DFT results

Formula & Space group & Case & experiment & Functional & Remark & Calculated minimum vertical band gap [eV] \\
\hline
(110)-oriented half-Heusler ZrCoSb surface & - & slab thickness = 8.6 Å & - & PBE & doubtful: the gap is so narrow that the bands may be crossed or inverted & 0.206 \\
(0001)-oriented α-Al$_{2}$O$_{3}$ surface & R$\bar{3}$c & slab thickness = 6.6 Å & bulk Al2O3 (α, R-3c): band gap 8.8 eV (300 K) & HSE06@PBE & - & 6.587 \\
(010)-oriented Al1 As2 Ga3 P2 surface & Cm & slab thickness = 9.8 Å & - & revPBE & - & 1.375 \\
(11$\bar{2}$0)-oriented ilmenite-type CdSnO$_{3}$ surface & - & slab thickness = 11.0 Å & bulk CdSnO3 (ilmenite, R-3): band gap 3.07 eV & r2SCAN & - & 1.613 \\